DFT results

According to DFT-HSE06, Ti₃GeO₈ (space group C222) has an electron Fermi-surface complexity factor calculated with the HSE06 hybrid functional of 2.1, an effective mass m* of electrons along the axis of smallest mass from the HSE06 hybrid functional of 0.67 m_0, a HSE06 electron effective mass along the heaviest direction of 13.89 m_0, a min[E_CB2(k) − E_CB1(k)] for k near the CBM (HSE06) of 0.45 eV, an assured Nv*K* for electrons (HSE06) of 1.8 and an assured m*_DOS,e (HSE06) of 1.39 m_0.